[HSE06] α-aluminium oxide, Ag_Al, charge 0, spin 1, about C3 symmetry, nucleus: O with 3 Al at 1.84 to 1.99 Å and 1 Ag at 2.13 Å, 2.13 Å from the atom with the most spin, mean of 3 alike: net p spin on the atom (in its PAW sphere) = 0.160 electrons
[HSE06] baddeleyite-type hafnium dioxide, Lu_Hf, charge +1, spin 1, about C1 symmetry, nucleus: O with 2 Hf at 2.10 to 2.27 Å and 1 Lu at 2.25 Å, 2.82 Å from the atom with the most spin (remark: a lower, rearranged state exists): net p spin on the atom (in its PAW sphere) = 0.644 electrons
[HSE06] monoclinic zirconium oxide, N_O-Si_Zr pair, charge 0, spin 1/2, on the O site with 4 Zr at a mean 2.21 Å, about C1 symmetry, nucleus: O with 3 Zr at 2.07 to 2.17 Å, 2.41 Å from the atom with the most spin (remark: this charge is never the stable one): net p spin on the atom (in its PAW sphere) = 0.116 electrons